Calculated properties

Pr4O4S3 [Amm2, orthorhombic] | HSE06 hybrid DFT (remark: 4f levels left out) | computed band gap: 3.27 eV